{"compound": "InGaZnO4 in a low-density amorphous state at 4.75 g/cm³", "system": "In atom (neighbours O at 2.12, 2.13, 2.18 and 2.32 Å; nearest metal Ga at 2.97 Å; 1.69 Å from the defect) with the most spin in its sphere at an O vacancy with one H 3.1 Å away (charge 0; as H on metal; the missing O was bonded to 1 In, 1 Ga and 1 Zn; the metals nearest to the vacant site are In at 1.7 Å, Zn at 2.2 Å, Zn at 3.2 Å, In at 3.4 Å and Ga at 3.4 Å)", "method": "HSE06 on r²SCAN geometries", "remark": "not checked against measurements; a learned potential made the glass; this method's Ga and In couplings were 30 to 70% too small in two measured radicals; the isotropic part lacks core polarization; this form is never the stable one in HSE06", "¹¹⁵In hyperfine tensor average (Axx + Ayy + Azz)/3 [MHz]": 5818, "¹¹⁵In hyperfine coupling tensor principal component (smallest in magnitude) [MHz]": 5716, "¹¹⁵In hyperfine coupling tensor principal component (intermediate in magnitude) [MHz]": 5719, "¹¹⁵In hyperfine interaction along the principal axis of strongest coupling [MHz]": 6020}
{"compound": "amorphous phase of In-Ga-Zn-O with 1:4:1 cation stoichiometry", "system": "In atom (neighbours O at 2.11, 2.20, 2.22, 2.25, 2.28 and 2.29 Å; nearest metal Ga at 3.28 Å; 6.25 Å from the defect) at an O vacancy with one H 4.3 Å away (charge 0; as H on metal; the missing O was bonded to 3 Ga; the metals nearest to the vacant site are Ga at 1.7 Å, Zn at 2.0 Å, In at 2.1 Å, Ga at 3.1 Å and Zn at 3.4 Å)", "method": "DFT-r2SCAN", "remark": "not checked against measurements; a learned potential made the glass; this method's Ga and In couplings were 30 to 70% too small in two measured radicals; the isotropic part lacks core polarization; this form is never the stable one in HSE06", "¹¹⁵In hyperfine tensor average (Axx + Ayy + Azz)/3 [MHz]": 24.0, "¹¹⁵In hyperfine coupling tensor principal component (smallest in magnitude) [MHz]": 23.6, "¹¹⁵In hyperfine coupling tensor principal component (intermediate in magnitude) [MHz]": 24.0, "¹¹⁵In hyperfine interaction along the principal axis of strongest coupling [MHz]": 24.3}
{"compound": "amorphous In-Ga oxide (In:Ga = 3:1)", "system": "In atom (neighbours O at 2.14, 2.14, 2.16, 2.21, 2.22 and 2.25 Å; nearest metal In at 2.99 Å; 2.77 Å from the defect) at an O vacancy with one H 3.9 Å away (charge 0; as H on metal; the missing O was bonded to 1 In and 2 Ga; the metals nearest to the vacant site are Ga at 1.4 Å, In at 2.2 Å, In at 2.5 Å, In at 2.6 Å and In at 3.6 Å)", "method": "LAK on r²SCAN geometries", "remark": "not checked against measurements; a learned potential made the glass; the isotropic part lacks core polarization; this form is never the stable one in HSE06", "¹¹⁵In hyperfine tensor average (Axx + Ayy + Azz)/3 [MHz]": 45.1, "¹¹⁵In hyperfine coupling tensor principal component (smallest in magnitude) [MHz]": 41.8, "¹¹⁵In hyperfine coupling tensor principal component (intermediate in magnitude) [MHz]": 42.4, "¹¹⁵In hyperfine interaction along the principal axis of strongest coupling [MHz]": 51.0}
{"compound": "amorphous phase of In-Ga-Zn-O with 1:3:2 cation stoichiometry", "system": "In atom (neighbours O at 2.10, 2.11, 2.11, 2.15 and 2.21 Å; nearest metal Ga at 3.04 Å; 4.73 Å from the defect) at an O vacancy holding one H (charge 0; as H on metal; the missing O was bonded to 1 In and 2 Ga; nearest metals Ga at 1.7 Å, In at 2.2 Å, Ga at 2.8 Å, Ga at 2.8 Å and Ga at 3.3 Å)", "method": "DFT-r2SCAN", "remark": "not checked against measurements; a learned potential made the glass; this method's Ga and In couplings were 30 to 70% too small in two measured radicals; the isotropic part lacks core polarization; this form is never the stable one in HSE06", "¹¹⁵In hyperfine tensor average (Axx + Ayy + Azz)/3 [MHz]": 70.3, "¹¹⁵In hyperfine coupling tensor principal component (smallest in magnitude) [MHz]": 68.9, "¹¹⁵In hyperfine coupling tensor principal component (intermediate in magnitude) [MHz]": 69.4, "¹¹⁵In hyperfine interaction along the principal axis of strongest coupling [MHz]": 72.7}
{"compound": "amorphous phase of In-Ga-Zn-O with 1:3:6 cation stoichiometry", "system": "In atom (neighbours O at 2.08, 2.21, 2.25, 2.26 and 2.53 Å; nearest metal Zn at 2.81 Å; 1.16 Å from the defect) with the most spin in its sphere at an O vacancy with one H 2.8 Å away (charge 0; as H on metal; the missing O was bonded to 2 In, 1 Ga and 1 Zn; the metals nearest to the vacant site are In at 1.2 Å, Zn at 1.9 Å, Ga at 2.5 Å, In at 3.2 Å and Zn at 3.4 Å)", "method": "HSE06 on r²SCAN geometries", "remark": "not checked against measurements; a learned potential made the glass; it may ionize in a larger cell; this method's Ga and In couplings were 30 to 70% too small in two measured radicals; the isotropic part lacks core polarization; this form is never the stable one in HSE06", "¹¹⁵In hyperfine tensor average (Axx + Ayy + Azz)/3 [MHz]": 4718, "¹¹⁵In hyperfine coupling tensor principal component (smallest in magnitude) [MHz]": 4643, "¹¹⁵In hyperfine coupling tensor principal component (intermediate in magnitude) [MHz]": 4644, "¹¹⁵In hyperfine interaction along the principal axis of strongest coupling [MHz]": 4865}
{"compound": "amorphous In-Ga-O with In:Ga = 1:2", "system": "In atom (neighbours O at 2.06, 2.13, 2.17, 2.22 and 2.24 Å; H at 2.27 Å; nearest metal Ga at 3.18 Å; 2.27 Å from the defect) at an O vacancy holding one H (charge 0; as H on metal; the missing O was bonded to 3 Ga; nearest metals Ga at 1.6 Å, Ga at 1.9 Å, Ga at 2.3 Å, In at 3.3 Å and In at 3.7 Å)", "method": "HSE06 on r²SCAN geometries", "remark": "not checked against measurements; a learned potential made the glass; it may ionize in a larger cell; this method's Ga and In couplings were 30 to 70% too small in two measured radicals; the isotropic part lacks core polarization; this form is never the stable one in HSE06", "¹¹⁵In hyperfine tensor average (Axx + Ayy + Azz)/3 [MHz]": 194, "¹¹⁵In hyperfine coupling tensor principal component (smallest in magnitude) [MHz]": 183, "¹¹⁵In hyperfine coupling tensor principal component (intermediate in magnitude) [MHz]": 184, "¹¹⁵In hyperfine interaction along the principal axis of strongest coupling [MHz]": 216}
{"compound": "amorphous In-Ga-O with In:Ga = 1:5", "system": "In atom (neighbours O at 2.13, 2.13, 2.13, 2.14, 2.25 and 2.35 Å; nearest metal Ga at 3.15 Å; 4.86 Å from the defect) at an O vacancy holding one H (charge 0; as H on metal; the missing O was bonded to 1 In and 2 Ga; nearest metals Ga at 1.7 Å, In at 1.9 Å, Ga at 2.3 Å, Ga at 3.3 Å and In at 3.4 Å)", "method": "LAK on r²SCAN geometries", "remark": "not checked against measurements; a learned potential made the glass; the isotropic part lacks core polarization; this form is never the stable one in HSE06", "¹¹⁵In hyperfine tensor average (Axx + Ayy + Azz)/3 [MHz]": 90.0, "¹¹⁵In hyperfine coupling tensor principal component (smallest in magnitude) [MHz]": 87.0, "¹¹⁵In hyperfine coupling tensor principal component (intermediate in magnitude) [MHz]": 88.0, "¹¹⁵In hyperfine interaction along the principal axis of strongest coupling [MHz]": 96.0}
{"compound": "amorphous In-Ga-Zn oxide (In:Ga:Zn = 1:1:4)", "system": "In atom (neighbours O at 2.10, 2.14, 2.15, 2.16 and 2.36 Å; nearest metal In at 3.23 Å; 3.93 Å from the defect) at an O vacancy with one H 3.6 Å away (charge 0; as H on metal; the missing O was bonded to 2 In and 2 Zn; the metals nearest to the vacant site are In at 1.9 Å, In at 2.2 Å, Zn at 2.3 Å, Zn at 2.5 Å and In at 3.5 Å)", "method": "HSE06 on r²SCAN geometries", "remark": "not checked against measurements; a learned potential made the glass; it may ionize in a larger cell; this method's Ga and In couplings were 30 to 70% too small in two measured radicals; the isotropic part lacks core polarization; this form is never the stable one in HSE06", "¹¹⁵In hyperfine tensor average (Axx + Ayy + Azz)/3 [MHz]": 47.4, "¹¹⁵In hyperfine coupling tensor principal component (smallest in magnitude) [MHz]": 45.9, "¹¹⁵In hyperfine coupling tensor principal component (intermediate in magnitude) [MHz]": 46.1, "¹¹⁵In hyperfine interaction along the principal axis of strongest coupling [MHz]": 50.3}
{"compound": "amorphous In-Ga-Zn oxide (In:Ga:Zn = 2:1:3)", "system": "In atom (neighbours O at 2.15, 2.16, 2.19 and 2.44 Å; nearest metal Zn at 3.03 Å; 1.8 Å from the defect) with the most spin in its sphere at an O vacancy with one H 3.0 Å away (charge 0; as H on metal; the missing O was bonded to 2 In and 2 Zn; the metals nearest to the vacant site are In at 1.8 Å, Zn at 2.1 Å, Zn at 2.1 Å, Zn at 2.5 Å and Zn at 3.4 Å)", "method": "DFT-r2SCAN", "remark": "not checked against measurements; a learned potential made the glass; the structure isn't a minimum in HSE06; this method's Ga and In couplings were 30 to 70% too small in two measured radicals; the isotropic part lacks core polarization; this form is never the stable one in HSE06", "¹¹⁵In hyperfine tensor average (Axx + Ayy + Azz)/3 [MHz]": 3031, "¹¹⁵In hyperfine coupling tensor principal component (smallest in magnitude) [MHz]": 2959, "¹¹⁵In hyperfine coupling tensor principal component (intermediate in magnitude) [MHz]": 2963, "¹¹⁵In hyperfine interaction along the principal axis of strongest coupling [MHz]": 3170}
{"compound": "amorphous In-Ga-O with In:Ga = 1:1", "system": "In atom (neighbours O at 2.14, 2.14, 2.15, 2.15 and 2.19 Å; nearest metal Ga at 3.02 Å; 7.16 Å from the defect) at an O vacancy holding one H (charge 0; as H on metal; the missing O was bonded to 1 In and 2 Ga; nearest metals Ga at 1.8 Å, In at 2.1 Å, Ga at 2.8 Å, In at 3.5 Å and Ga at 3.7 Å)", "method": "DFT-r2SCAN", "remark": "not checked against measurements; a learned potential made the glass; it may ionize in a larger cell; this method's Ga and In couplings were 30 to 70% too small in two measured radicals; the isotropic part lacks core polarization; this form is never the stable one in HSE06", "¹¹⁵In hyperfine tensor average (Axx + Ayy + Azz)/3 [MHz]": 109, "¹¹⁵In hyperfine coupling tensor principal component (smallest in magnitude) [MHz]": 107, "¹¹⁵In hyperfine coupling tensor principal component (intermediate in magnitude) [MHz]": 107, "¹¹⁵In hyperfine interaction along the principal axis of strongest coupling [MHz]": 112}
{"compound": "amorphous phase of In-Ga-Zn-O with 10:1:1 cation stoichiometry", "system": "In atom (neighbours O at 2.03, 2.07, 2.10 and 2.15 Å; nearest metal In at 3.21 Å; 2.39 Å from the defect) at an O vacancy holding one H (charge 0; as H on metal; the missing O was bonded to 2 In and 1 Ga; nearest metals In at 2.1 Å, Ga at 2.2 Å, In at 2.4 Å, Zn at 3.8 Å and In at 3.9 Å)", "method": "HSE06 on r²SCAN geometries", "remark": "not checked against measurements; a learned potential made the glass; it may ionize in a larger cell; this method's Ga and In couplings were 30 to 70% too small in two measured radicals; the isotropic part lacks core polarization; this form is never the stable one in HSE06", "¹¹⁵In hyperfine tensor average (Axx + Ayy + Azz)/3 [MHz]": 214, "¹¹⁵In hyperfine coupling tensor principal component (smallest in magnitude) [MHz]": 196, "¹¹⁵In hyperfine coupling tensor principal component (intermediate in magnitude) [MHz]": 199, "¹¹⁵In hyperfine interaction along the principal axis of strongest coupling [MHz]": 249}
{"compound": "amorphous phase of In-Ga-Zn-O with 2:1:1 cation stoichiometry", "system": "In atom (neighbours O at 2.10, 2.17, 2.19, 2.25, 2.31 and 2.32 Å; nearest metal Ga at 3.24 Å; 5.18 Å from the defect) at an O vacancy holding one H (charge 0; as H on metal; the missing O was bonded to 1 In, 1 Ga and 1 Zn; nearest metals Ga at 1.7 Å, Zn at 1.9 Å, In at 2.5 Å, In at 3.7 Å and In at 3.9 Å)", "method": "DFT-r2SCAN", "remark": "not checked against measurements; a learned potential made the glass; it may ionize in a larger cell; this method's Ga and In couplings were 30 to 70% too small in two measured radicals; the isotropic part lacks core polarization; this form is never the stable one in HSE06", "¹¹⁵In hyperfine tensor average (Axx + Ayy + Azz)/3 [MHz]": 191, "¹¹⁵In hyperfine coupling tensor principal component (smallest in magnitude) [MHz]": 187, "¹¹⁵In hyperfine coupling tensor principal component (intermediate in magnitude) [MHz]": 187, "¹¹⁵In hyperfine interaction along the principal axis of strongest coupling [MHz]": 200}